1. Ca3ReO6 in P21/c: r2SCAN b-axis electron effective mass 1.5 mₑ, effective electron mass in the a direction 1.7 mₑ, electron effective mass perpendicular to the ab plane 9.1 mₑ
2. Rb3(B12H12)Br in R-3m: HSE06 calculated bandgap energy 6.1 eV
3. Rb2PaI2Br4 in I4/mmm: r2SCAN+rVV10 in-plane (ab) electron effective mass 34 mₑ
4. AgAlSn in P2_1/m: r2SCAN bulk modulus K 67 GPa